Si-Si bond oxidation by H2O2 in water (silicon cluster model SiH2F-SiH3), 3 additional explicit water molecules, 1 M etchant, stepwise oxidation | LC-ωPBE-D3(BJ)/SMD//B3LYP-D4 (remark: this method missed its lab check) | Gibbs energy of the reactant complex relative to the separated reactants (25 °C) 24.9 kJ/mol | Gibbs energy of the first transition state relative to the separated reactants (Si-O forms and 2 H transfers, 25 °C) 47.7 kJ/mol | Gibbs energy of the intermediate relative to the separated reactants (adduct, 25 °C) 38.6 kJ/mol | Gibbs energy of the second transition state relative to the separated reactants (2 Si-O bonds form, Si-Si breaks, O-O breaks and 2 H transfers, 25 °C) 111.6 kJ/mol | Gibbs energy of the product complex relative to the separated reactants (25 °C) -498.2 kJ/mol
ZrBr [R-3m] | optB88-vdW//rev-vdW-DF2 (remark: not checked against measurements; its phonons are doubtful) | harmonic enthalpy of formation at 298 K (from solid Zr and Br2 gas at 1 bar) -1.229 eV/atom
gaseous BCl2(NEt2), name: dichloro(diethylamino)borane | ωB97M-V//ωB97X-D3(BJ) | vertical ionization energy 9.31 eV
free-standing fluorite-type CeO2 (Fm-3m) nanosheet with (111) faces and 5 cation layers, 51 Å² surface cell, 7 H2O added to each of the top and bottom faces | r²SCAN+rVV10 (remark: not checked against measurements) | mean bond length of OH bound to 3 cations (at the surface) 2.47 Å | mean Bader charge of OH bound to 3 cations (at the surface) -0.66 e | mean Bader charge of H2O bound to no cations (at the surface) -0.01 e | mean bond length of H2O bound to 1 cation (at the surface) 2.61 Å | mean Bader charge of H2O bound to 1 cation (at the surface) -0.01 e
elementary step Ti(CH2)Cl3* + * → TiCl3* + CH2* on Al-terminated Al3Ti(110) | rev-vdW-DF2 (remark: this method puts whole depositions too far uphill) | reaction energy (each species adsorbed separately) 0.08 eV
(001)-oriented monoclinic HfO2 on amorphous SiO2, Si atom (bonded to 4 O at 1.57 to 1.83 Å; 3.2 Å from the defect's centre; 1.8 Å into the amorphous SiO2 from the interface) at an O vacancy (charge +2; 0.5 Å into the monoclinic HfO2 from the interface) in a stack | HSE06 ΔSCF (remark: atoms' shifts narrowly missed their lab check; one small model of the interface; atoms move off their sites; the frozen core made Si's shifts 12% too large in test molecules) | core-level Si 2p binding-energy shift (relative to the mean line inside the amorphous SiO2 without the defect) 1.06 eV
GaN(0001), with OH on three in four of the top Ga atoms and H2O on the rest, Mo atom (in ClMoO2; bonded to 2 O and Cl, and to 3 O of the surface) of the adsorbed product of the step O-H* + MoO2Cl2 → O-MoO2Cl* + HCl, coverage 0.95 per nm² | PBEsol ΔSCF on r²SCAN+rVV10 geometries (remark: its lab check passed, but had no case like this; the slab has an unscreened polarization field; the surface is metastable, as it has a lower form; the slab's own field lowers the top's lines by roughly 0.2 eV against the substrate's; its calibration, in a metal, may not carry over; the product may have lower forms; less sure, as electrons probably drifted into a level that the hole pulls down; functionals disagree widely; less sure for a transition metal in a compound) | core-level Mo 3d5/2 binding energy (from the vacuum level of the adsorbate-free surface, calibrated to one measured line) 236.29 eV
non-crystalline Ga-Zn oxide of metal composition Ga:Zn = 2:1, Ga atom (bonded to 4 O at 1.81 to 1.92 Å), defect-free, melt-quenched sample 1 | r²SCAN with semicore states (remark: such values missed their lab check; a learned potential made the glass) | quadrupole coupling C_Q of ⁷¹Ga 17.9 MHz
a-HfO2 with an OH site density of 6.7 sites/nm², reaction GeH4 → GeH3* + H*, surface cell area 1.19 nm², p = 10 Pa | transition-state theory on rev-vdW-DF2//r²SCAN+rVV10 (remark: this method missed its lab check on sticking probabilities; one patch of a glass that a learned potential made; the product can fall back, so it assumes a further step that takes 1 s; the product is barely a minimum; with estimated vibrations) | log10 of the net rate per site in s⁻¹, ignoring competing reactions (150 °C) -27.1 | log10 of the net rate per site in s⁻¹, ignoring competing reactions (250 °C) -24.5 | log10 of the net rate per site in s⁻¹, ignoring competing reactions (350 °C) -22.7 | log10 of the net rate per site in s⁻¹, ignoring competing reactions (450 °C) -21.4
zincite (zinc oxide), Cu-vacancy pair (CuZn–VO), charge +2, spin 1/2, about Cs symmetry, nucleus: Zn with 4 O at 1.96 to 2.02 Å, 3.09 Å from the atom with the most spin, mean of 2 alike | hybrid DFT (HSE06) (remark: the isotropic part lacks core polarization) | principal ⁶⁷Zn hyperfine value (smallest in size) -1.62 MHz | principal ⁶⁷Zn hyperfine value (middle in size) -1.78 MHz | principal ⁶⁷Zn hyperfine value (largest in size) -2.37 MHz
molybdenum [No. 229], interstitial Br atom (Br_i), alternative low-energy site, Br coordinated by 8 Mo, 1.76 Å from the nearest ideal Mo position | PBEsol on rescaled r²SCAN geometries (remark: not checked against measurements; the small cell strains the interstitial, raising its energy) | relative energy (above r2SCAN's most stable site, which has Br next to 5 Mo, host Mo displaced off the lattice sites; without zero-point energy) 0.11 eV
Pd2B [Pnnm], r2SCAN structure, axes c < a < b | r²SCAN+SOC + Boltzmann transport with a constant mean free path (remark: the same calculation in r2SCAN missed its lab check; so anisotropic that a polycrystal's value can lie far from the mean) | apparent carrier density from the size of the mean Hall coefficient at 295 K 6.87 ×10²² cm⁻³ | Hall mobility at 295 K per nm of mean free path 0.753 cm²/(V s)